DFT results

Within TM, ZrSeTe [P63mc] is found to have a density of states within about 0.2 eV of the Fermi level of 0.216 states/eV per atom. Within r2SCAN+D3(BJ), monoclinic Mg<sub>3</sub>LuAl<sub>2</sub>N<sub>3</sub>O<sub>3</sub> [C2/m] (remark: doubtful) is found to have a hole mass (harmonic mean over directions) of 0.475 m_e. Within HSE, Rb2TiClBr5 [I4mm] is found to have a calculated band gap of 2.73 eV. trigonal Ba<sub>2</sub>CaTe<sub>3</sub> [P-3m1] was studied in SevenNet-0+D3(BJ) (machine-learned potential), where its bulk modulus equals 35 GPa. monoclinic scandium oxychloride (ScOCl) [C2/m] was studied in r2SCAN+D3(BJ), where its density equals 2.975 g/cm³, its mean distance to the nearest neighbour equals 2.279 Å, its lattice constant a equals 16.72 Å, its lattice constant b equals 3.701 Å, its lattice constant c equals 6.969 Å and its β of the conventional cell equals 93.63 °. Within HSE, orthorhombic CsKNb<sub>2</sub>O<sub>6</sub> [Amm2] (lattice fixed to that of RbKNb<sub>2</sub>O<sub>6</sub>) is found to have a calculated smallest direct gap of 4.216 eV. Within GGA-PBEsol, orthorhombic Mn<sub>2</sub>CuAu<sub>3</sub> [Cmmm] is found to have a volume of 15.1 Å³/atom. Within OFR2, Al2Y3 [P4/mmm] (at 6 GPa) is found to have a volume of 22.8 Å³/atom.